First-principles data

crystal  symmetry  system  method  remark  result  observed
Zr₂AgGa  P4/mmm  -  DFT-HSE06  -  lowest optical phonon frequency at Γ (imaginary shown as negative) 102.8 cm-1  -
In₃Ga₂P₂Sb₃  C2  -  DFT-r2SCAN  -  lowest optical phonon frequency at Γ (imaginary shown as negative) 61.61 cm-1  -
HgTe  F-43m  +2% uniaxial strain along [111], other dimensions held  rev-vdW-DF2  -  lowest optical phonon frequency at Γ (imaginary shown as negative) 97.92 cm-1  -
Ta₂WCo  Fm3̄m  -  SevenNet-0 (machine-learned potential)  -  lowest optical phonon frequency at Γ (imaginary shown as negative) 17.87 cm-1  -
Mg3Cd3Se5Te  P3m1  -  vdW-DF2  -  lowest optical phonon frequency at Γ (imaginary shown as negative) 21.42 cm-1  -
InGaZnO₄  R3m  -0.75% uniaxial deformation along [11̄00]  DFT-r2SCAN  -  lowest optical phonon frequency at Γ (imaginary shown as negative) 89.34 cm-1; ε_∞ (isotropic average) 4.075; mean long-wavelength refractive index 2.019  unstrained InGaZnO4 (phase not stated): electronic permittivity = 3.6
Cu₃Co  Pmmm  -  DFT-PBEsol  -  lowest optical phonon frequency at Γ (imaginary shown as negative) 122.7 cm-1  -
BaNbCuAs₂  I4̄m2  -  DFT-PBEsol  -  lowest optical phonon frequency at Γ (imaginary shown as negative) 76.24 cm-1; phonon-limited basal-plane resistivity at 300 K 87.61 micro-ohm cm; phonon-limited resistivity along the c axis at 300 K 257.8 micro-ohm cm; electron-phonon coupling constant λ 0.885; conduction-electron mean free path at 300 K 1.981 nm  -
GeHfO₃  P2₁/m  -  DFT-r2SCAN  -  lowest optical phonon frequency at Γ (imaginary shown as negative) 57.51 cm-1  -
10H-ZnS  P63mc  -2.4% biaxial strain in the (0001) plane  DFT-r2SCAN  -  lowest optical phonon frequency at Γ (imaginary shown as negative) 27.27 cm-1; ε_∞ (isotropic average) 5.449; mean long-wavelength refractive index 2.334; refractive index difference n_e − n_o 0.047  unstrained ZnS (phase not stated): electronic permittivity = 5.13 (square of refractive index); unstrained ZnS (sphalerite, F-43m): refractive index = 2.37 (at 589 nm); unstrained ZnS (wurtzite, P63mc): size of the birefringence = 0.004 (single crystal, at 1400 nm)
HfMnIrRh  F-43m  -  DFT-PBEsol  -  lowest optical phonon frequency at Γ (imaginary shown as negative) 152.4 cm-1  -
CoSi  Pnma  under uniaxial strain of +1% in the [010] direction, other dimensions fixed  DFT-HSE06  -  lowest optical phonon frequency at Γ (imaginary shown as negative) -164.5 cm-1  -
ZrAgNi₄  F4̄3m  -  DFT-r2SCAN  -  lowest optical phonon frequency at Γ (imaginary shown as negative) 140.4 cm-1  -
NbCoPtSi₂  I4̄m2  -  HSE12  doubtful: the cells may be in different spin or electronic states, so their differences needn't come from the stated change  lowest optical phonon frequency at Γ (imaginary shown as negative) 80.23 cm-1  -
Cs₂H₆GeO₆  R3̄  -  SevenNet-l3i5 (machine-learned potential)  doubtful: it relaxed to a cell whose proportions differ from the given one's by over 8%  lowest optical phonon frequency at Γ (imaginary shown as negative) 51.48 cm-1  -
Ti3VCN3  P4mm  -  PET-MAD-S 1.6 (machine-learned potential)  -  lowest optical phonon frequency at Γ (imaginary shown as negative) 138.9 cm-1  -